Computed values

* Si, complex formed by a substitutional As dopant and interstitial F, charge +1, spin 1/2, about Cs symmetry, nucleus: Si with 3 Si at 2.34 to 2.35 Å and 1 As at 2.39 Å, 3.44 Å from the atom with the most spin: DD-PBE0 on HSE06 geometries (remark: this charge is never the stable one; probably depends on the cell's size) local spin population from Voronoi analysis 0.022 electrons